According to r²SCAN-D4//ωB97X-D3(BJ), the gas-phase silylation reaction Ti(N(CH3)2)4 + SiH4 → Ti(N(CH3)2)3(SiH3) + HN(CH3)2 (remark: not checked against measurements) has a reaction enthalpy at 298 K of 82.6 kJ/mol.